First-principles data

Task: estimate the vdW-DF result for Zr$_{2}$SnMoTe$_{8}$ (P2/m, monoclinic) (remark: not the ground state; doubtful: it includes the strain energy of another functional's geometry).
Answer: energy of mixing from ZrMoTe4 and ZrSnTe4 in the P21/m structure 19.44 meV/atom